First-principles data

Task: estimate the WC result for FeCo3 in Cmmm.
Answer: volume 10.7 Å³/atom

Q: What does MACE-MPA-0 (machine-learned potential) give for ZrAg2BaTe4 in Cmm2, no. 35 (pressure: 1 GPa)?
A: The volume is 34.2 Å³/atom.

Q: What does PBE+U give for Al4Pt13Eu6 in Im-3m, no. 229?
A: The lattice constant a is 9.724 Å.

Task: estimate the r²SCAN result for chalcopyrite cadmium tin arsenide in I-42d, no. 122.
Answer: bulk modulus 56 GPa

Task: estimate the PBE result for PbSrF4 in R-3m, no. 166 ((0001) biaxial strain, ε∥ = +2%, ε⊥ = 0) (remark: doubtful).
Answer: hole mass (harmonic mean over directions) 6.401 m_e

Q: What does PBE give for Mn3PdN in P-4m2?
A: The calculated band gap is 0.00 eV.

Task: estimate the r²SCAN result for SiC in Cm.
Answer: density of states within about 0.2 eV of the Fermi level 0.207 states/eV per atom

Task: estimate the PBEsol result for KPb2 in Fd-3m.
Answer: formation energy -0.19 eV/atom

Q: What does PBE+U give for Ga3CoEu8 in P6_3mc, no. 186?
A: The formation energy is -0.15 eV/atom.

Q: What does PBEsol give for SrPbZrOsO6 in I-4?
A: The density is 8.530 g/cm³, the mean distance to the nearest neighbour is 2.127 Å, the lattice constant a is 5.674 Å, the lattice constant c is 8.130 Å and the mean distance from the Os site to its 6 nearest neighbours is 1.989 Å.

Q: What does revPBE give for B1 yttrium monosulfide?
A: The density of states within about 0.2 eV of the Fermi level is 0.461 states/eV per atom and the mean Fermi velocity is 8.613 10⁵ m/s.

Task: estimate the MACE-MPA-0 (machine-learned potential) result for NiCo2Ru2Si10 in Cm, no. 8.
Answer: volume 13.8 Å³/atom